Simulation summary

the gas-phase ligand exchange BBr3 + Al(N(CH3)2)3 → BBr2N(CH3)2 + Al(N(CH3)2)2Br was studied in PW6B95-D3(BJ)//ωB97X-D3(BJ) (remark: not checked against measurements), where its reaction enthalpy at 298 K equals -161.5 kJ/mol.